1. antipolar orthorhombic (Pbca) HfO2 with N on 1.56% of the anion sites and H on 1.56% of the anion sites, stress-free, Hf32O62NH cell: r²SCAN+rVV10 mean net Bader charge of Hf 2.72 e, mean net Bader charge of O -1.37 e, mean net Bader charge of N -1.75 e, mean net Bader charge of H -0.65 e
2. HfO2:N in the monoclinic P21/c phase, N on 3.12% of the anion sublattice, compensating V_O on 1.56% of sites, sharing the in-plane lattice of the polar phase's (001) film at -2% biaxial strain, in the orientation where its own energy is lowest, Hf32O61N2 computational cell: r²SCAN+rVV10 mean net Bader charge of Hf 2.70 e, mean net Bader charge of N -1.75 e, mean net Bader charge of O -1.36 e
3. polar orthorhombic (Pca21) Hf0.5Zr0.5O2, clamped to the polar phase's (011) plane at -3% biaxial strain, in its own lowest orientation, one quasi-random Hf16Zr16O64 cell: r²SCAN+rVV10 mean net Bader charge of Hf 2.72 e, mean net Bader charge of Zr 2.69 e, mean net Bader charge of O -1.35 e